Simulation summary

CuInSe2, doped with 10^20.3 cm⁻³ Zn, grown at 950 °C with anion share 0.8 and copper share 1 by VASP (PBEsol) → log10 of the p-type carrier density in 1/cm³ 20.77, thermal ionisation energy of the acceptor 0.0386 eV, decimal logarithm of the solubility in atoms per cubic centimetre 21.42, dopant supersaturation -0.306 eV
4H-SiC:Al ([Al] = 10^18.35 cm⁻³, growth temperature 1200 °C, anion share 1) by our DFT code (r2SCAN) → log10 of the p-type carrier density in 1/cm³ 17.71, thermal ionisation energy of the acceptor 0.160 eV, dopant supersaturation -0.560 eV
solid solution of 10 mol% CdTe in ZnTe, Li-doped at a level of 10^17.3 cm⁻³, after growth at 1000 °C with anion share 1 by VASP (PBEsol with hybrid band edges) → log10 of the p-type carrier density in 1/cm³ 17.91, log₁₀ of the charge carried by compensating defects in e per cm³ 16.13, decimal logarithm of the solubility in atoms per cubic centimetre 21.12, dopant supersaturation -0.942 eV
Ge:Ga (N_Ga = 10^20.44 cm⁻³, T_growth = 900 °C) by VASP (PBEsol) → log10 of the p-type carrier density in 1/cm³ 20.44, thermal ionisation energy of the acceptor 0.00790 eV, dopant supersaturation -0.480 eV
GaSb grown in a hydrogen ambient (10^−0.5 bar, 700 °C, anion share 0.85) with Zn at a doping level of 10^20.28 cm⁻³ and given a post-growth anneal at 550 °C by our DFT code (r2SCAN) → log10 of the p-type carrier density in 1/cm³ 20.28, log₁₀ of the charge carried by compensating defects in e per cm³ 16.02, decimal logarithm of the solubility in atoms per cubic centimetre 20.81, dopant supersaturation -0.433 eV
ZnTe doped to 10^15.8 cm⁻³ with arsenic and grown at 700 °C with the anion chemical potential a fraction 0.3 of the way from the anion-poor to the anion-rich limit by VASP (PBEsol) → log10 of the p-type carrier density in 1/cm³ 17.65, decimal logarithm of the solubility in atoms per cubic centimetre 20.08, dopant supersaturation -1.27 eV
ZnSe, doped with 10^18 cm⁻³ N, grown at 800 °C with anion share 0 and 10^0 bar of hydrogen, annealed at 800 °C by HSE (33% exact exchange) defect energies in mass action → log10 of the p-type carrier density in 1/cm³ 17.74
Si, doped with 10^19.9 cm⁻³ Ga, grown at 900 °C by VASP (PBEsol) → log10 of the p-type carrier density in 1/cm³ 19.90, thermal ionisation energy of the acceptor 0.0362 eV, decimal logarithm of the solubility in atoms per cubic centimetre 19.88, dopant supersaturation 0.00742 eV
450 °C-annealed GaAs with a GaSb content of 40% and zinc doping of 10^19.18 cm⁻³ (growth conditions: 550 °C, anion share 0.5, 10^−1 bar hydrogen) by VASP (PBEsol) → log10 of the p-type carrier density in 1/cm³ 19.18, dopant supersaturation -0.530 eV
AlSb, doped with 10^20.15 cm⁻³ Zn, grown at 900 °C with anion share 0.67 by VASP (PBEsol with hybrid band edges) → log10 of the p-type carrier density in 1/cm³ 20.01, thermal ionisation energy of the acceptor 0.0335 eV, dopant supersaturation 0.0159 eV
solid solution of 45 mol% AlAs in GaAs, Zn-doped at a level of 10^19.7 cm⁻³, after growth at 900 °C with anion share 0.7 by VASP (PBEsol with hybrid band edges) → log10 of the p-type carrier density in 1/cm³ 19.61, thermal ionisation energy of the acceptor 0.0548 eV, dopant supersaturation -0.0972 eV
CuScO2 containing 10^20.3 Mg atoms/cm³, grown at 1100 °C, anion richness 0 (0 = anion-poor, 1 = anion-rich) and copper share 1 by VASP (PBEsol with hybrid band edges) → log10 of the p-type carrier density in 1/cm³ 19.27, decimal logarithm of the solubility in atoms per cubic centimetre 20.21, dopant supersaturation 0.0442 eV
ZnTe, doped with 10^16 cm⁻³ Li, grown at 570 °C with anion share 1 by VASP (PBEsol with hybrid band edges) → log10 of the p-type carrier density in 1/cm³ 16.33, decimal logarithm of the solubility in atoms per cubic centimetre 19.99, dopant supersaturation -0.758 eV
MoTe2 grown in a hydrogen ambient (10^0 bar, 425 °C, anion share 0.3) with Nb at a doping level of 10^20.7 cm⁻³ and given a post-growth anneal at 425 °C by VASP (PBEsol) → log10 of the p-type carrier density in 1/cm³ 20.70, thermal ionisation energy of the acceptor 0.0592 eV, dopant supersaturation -0.231 eV
SnSe, doped with 10^16.3 cm⁻³ Na, grown at 550 °C with anion share 1 by our DFT code (r2SCAN) → log10 of the p-type carrier density in 1/cm³ 20.12, log₁₀ of the charge carried by compensating defects in e per cm³ 14.14, dopant supersaturation -0.783 eV
Si with 5% Ge, doped with 10^15.4 cm⁻³ B, grown at 700 °C by VASP (PBEsol with hybrid band edges) → log10 of the p-type carrier density in 1/cm³ 15.40, dopant supersaturation -0.783 eV
ZnTe doped to 10^19.45 cm⁻³ with phosphorus and grown at 1000 °C with the anion chemical potential a fraction 1 of the way from the anion-poor to the anion-rich limit by VASP (PBEsol) → log10 of the p-type carrier density in 1/cm³ 19.67, thermal ionisation energy of the acceptor 0.0447 eV, log₁₀ of the charge carried by compensating defects in e per cm³ 15.32, dopant supersaturation -0.0609 eV
SnS doped to 10^18.6 cm⁻³ with sodium and grown at 350 °C with the anion chemical potential a fraction 1 of the way from the anion-poor to the anion-rich limit by VASP (PBEsol with hybrid band edges) → log10 of the p-type carrier density in 1/cm³ 18.77, dopant supersaturation -0.319 eV
475 °C-annealed GaAs with a GaP content of 30% and magnesium doping of 10^18.9 cm⁻³ (growth conditions: 1000 °C, anion share 0.5, 10^−1 bar hydrogen) by VASP (PBEsol with hybrid band edges) → log10 of the p-type carrier density in 1/cm³ 18.83, thermal ionisation energy of the acceptor 0.0260 eV, dopant supersaturation -0.0195 eV
CuBr, doped with 10^15.1 cm⁻³ Li, grown at 280 °C with anion share 0.86 by VASP (PBEsol with hybrid band edges) → log10 of the p-type carrier density in 1/cm³ 15.78, thermal ionisation energy of the acceptor 0.238 eV, log₁₀ of the charge carried by compensating defects in e per cm³ 19.73, dopant supersaturation -0.761 eV
GaAs, doped with 10^17.9 cm⁻³ Mg, grown at 600 °C with anion share 0.5 by our DFT code (r2SCAN) → log10 of the p-type carrier density in 1/cm³ 17.85, dopant supersaturation -0.334 eV
solid solution of 30 mol% AlAs in GaAs, Mg-doped at a level of 10^18 cm⁻³, after growth at 800 °C with anion share 0.5 by VASP (PBEsol with hybrid band edges) → log10 of the p-type carrier density in 1/cm³ 17.90, log₁₀ of the charge carried by compensating defects in e per cm³ 15, dopant supersaturation -0.179 eV
WS2 doped to 10^19 cm⁻³ with niobium and grown at 700 °C with the anion chemical potential a fraction 0.1 of the way from the anion-poor to the anion-rich limit by VASP (PBEsol) → log10 of the p-type carrier density in 1/cm³ 18.40, thermal ionisation energy of the acceptor 0.110 eV, decimal logarithm of the solubility in atoms per cubic centimetre 20.09, dopant supersaturation -0.503 eV
GaP doped to 10^17.24 cm⁻³ with zinc and grown at 710 °C with the anion chemical potential a fraction 0.5 of the way from the anion-poor to the anion-rich limit by VASP (PBEsol with hybrid band edges) → log10 of the p-type carrier density in 1/cm³ 17.20, log₁₀ of the charge carried by compensating defects in e per cm³ 13.53, dopant supersaturation -0.653 eV